We ran r²SCAN on an In2Se5(100) slab (space group No. 87) (3.6 Å thick film) and found that its surface formation energy is 0.40 J m⁻².

When Ti on the vanadium site in B2 RuV (on 1 of 16 sublattice sites) is calculated with r2SCAN+SOC, the DOS near EF (about ±0.4 eV) is 1.504 states/eV per atom.

When InGaZnO4 (space group R3m) is calculated with r2SCAN0, the theoretical max. energy gap near EF is 4.227 eV and the theoretical energy gap between occupied and unoccupied states is 4.227 eV. Experiment gives InGaZnO4 (R-3m) a band gap of 3.5 eV (single crystal).

When HfZrCS (space group P-6m2) is calculated with vdW-DF-cx, the DOS near EF (about ±0.4 eV) is 0.217 states/eV per atom.

We ran HSE06+D3(BJ) on P on the S site (next to 3 Bi) in Bi3SbS3Te3 (space group No. 8) (on 1 of 9 sublattice sites) (remark: doubtful) and found that its net μ_spin per cell is 0.500 μ_B and its maximum spin magnetic moment on a single atom is 0.073 μ_B.

We ran r2SCAN+SOC on the (11-20) surface of Sc4C2SbTe (space group P-6m2) (8.6 Å film) and found that its DOS near EF (about ±0.2 eV) is 0.147 states/eV per atom.

We ran r²SCAN on Mn on the Pt site in NiAs-type SnPt (space group No. 194) (25% Mn-doped) and found that its unit-cell edge length a is 4.171 Å, its unit-cell parameter c is 5.417 Å, its average bond length at the dopant site (8 nearest neighbors) is 2.760 Å and its ΔV/V (per-atom volumes) is 0.600 %.

We ran r²SCAN on an IrP2(010) slab (space group No. 14) (8.7 Å thick film) and found that its work function is 5.18 eV.

We ran HSE on a (001)-oriented film of Au2Ba3Ge4 (≈9-Å-thick layer with the outermost Ba substituted by Sr, indices in the ordered crystal's lattice basis) and found that its theoretical band gap is 0.00 eV.

We ran r²SCAN on InZnCa (space group No. 157) and found that its DOS near EF (about ±0.4 eV) is 0.535 states/eV per atom.

When ordered Hf0.5Zr0.5Au5Ag2 (space group No. 65) is calculated with vdW-DF-cx, the theoretical band gap is 0.00 eV.

When the (010) surface of PbTe2 (space group Pnnm) (11.8 Å film) is calculated with r²SCAN, the electron affinity is 4.05 eV.

When a freestanding sheet of NbOBr2 is calculated with GGA-PBEsol (remark: doubtful), the theoretical max. energy gap near EF is 1.025 eV.

We ran HSE on the (100) surface of MgAg2TiSe4 (space group I-4) (11.8 Å film) and found that its valence band maximum below the vacuum level is 6.53 eV.

We ran r2SCAN+rVV10 on a neutral Se-site vacancy (site 2 of 4) in MoNbTa2Se8 (space group No. 187) (36 atoms per supercell) and found that its DOS near EF (about ±0.4 eV) is 0.438 states/eV per atom.

We ran r²SCAN on Ga2Cu3NiHf2 (space group No. 156) and found that its DOS near EF (about ±0.2 eV) is 0.400 states/eV per atom.

We ran HISS on the (100) surface of Zn5S4Te (space group I-4) (17.4 Å film) (remark: doubtful: it includes the strain energy of another functional's geometry) and found that its surface formation energy is 0.95 J m⁻².

When a ZnNa2PH(100) slab (space group No. 11) (17.9 Å thick film) is calculated with GGA-PBEsol, the valence band maximum below the vacuum level is 2.18 eV.

When Ag6Rh2Sc7Mg (space group No. 107) is calculated with DFT-LDA, the theoretical band gap is 0.00 eV.

We ran HISS on a Cu8Cr(110) slab (space group No. 139) (10.8 Å thick film) and found that its DOS near EF (about ±0.2 eV) is 0.240 states/eV per atom and its spin polarization ratio near the Fermi energy is -9.38 %.

When an AuNb4(100) slab (space group No. 12) (6.7 Å thick film) is calculated with HSE, the work function is 3.39 eV.

We ran HSE on Y2FeCo3Si4 (space group P-4m2) and found that its DOS near EF (about ±0.4 eV) is 0.277 states/eV per atom.

When Hf6Si2P (space group P31m) is calculated with r²SCAN, the DOS near EF (about ±0.4 eV) is 0.325 states/eV per atom.

When ordered Cs0.5K0.5CdP (space group No. 164) is calculated with HSE, the theoretical max. energy gap near EF is 1.038 eV and the theoretical energy gap between occupied and unoccupied states is 1.038 eV.

We ran PBEsol+U on Al on the Ni site in wolframite-type MoNiO4 (on 1 of 4 sublattice sites) (remark: not the ground state) and found that its net μ_spin per cell is 5 μ_B and its maximum spin magnetic moment on a single atom is 1.623 μ_B.

We ran GGA-PBEsol on a (100) film of IrNi4 (about 8 Å thick ({310} on the underlying cubic axes), with Fe for the outermost Ni) and found that its DOS near EF (about ±0.2 eV) is 1.434 states/eV per atom, its spin polarization ratio near the Fermi energy is -17.17 % and its maximum spin magnetic moment on a single atom is 3.076 μ_B.

We ran r²SCAN on U2Ru2Sn (space group P4/mbm) and found that its average volume per atom is 19.6 Å³/atom.

When the (0001) surface of Ta2NbCo9 (space group R-3m) (12.3 Å film) is calculated with GGA-PBEsol, the DOS near EF (about ±0.2 eV) is 1.012 states/eV per atom, the spin polarization ratio near the Fermi energy is -25.22 % and the maximum spin magnetic moment on a single atom is 1.074 μ_B.

We ran DFT-LDA on a GaCuOS(001) slab (space group No. 14) (5.9 Å thick film) and found that its valence band maximum below the vacuum level is 5.93 eV.

When ScCaB4 (space group No. 191) is calculated with HSE, the DOS near EF (about ±0.2 eV) is 0.144 states/eV per atom.

We ran PBEsol+SOC on the (001) surface of FeTi2O5 (space group Cmcm) (5.0 Å film) and found that its magnetic moment is 0.50 μB/atom.

When an ordered ScSe0.5S0.5(11-20) slab (space group No. 194) (7.3 Å thick film) is calculated with DFT-LDA (remark: doubtful: it includes the strain energy of another functional's geometry), the surface formation energy is 1.33 J m⁻².